scandium monoselenide (No. 194) by r²SCAN => elastic constant (C11) 133 GPa, elastic constant (C12) 61.8 GPa, elastic constant (C13) 66.7 GPa, elastic constant (C33) 149 GPa, elastic constant (C44) 75.9 GPa
Chevrel-phase NdMo6Se8 by r²SCAN => absorption of a small sphere in water (400 to 700 nm) 6.7 μm²/μm³, absorption of a small sphere in water (700 to 1350 nm) 1.4 μm²/μm³
CeP2S6 (P42/m) by r2SCAN+rVV10 => electrons per atom (filled shells, Ce 5d) 2.1, electrons per atom (filled shells, Ce 4f) 1.0, band centre from the valence band top (filled shells, Ce 4f) -0.78 eV, electrons per atom (filled shells, P 3p) 2.9, electrons per atom (filled shells, S 3p) 4.4, band centre from the valence band top (filled shells, S 3p) -2.04 eV
Pd12 Sb3 Sn1 (No. 123) by r²SCAN => reflectance (450 nm) 62 %, reflectance (550 nm) 66 %, reflectance (633 nm) 66 %, reflectance (650 nm) 66 %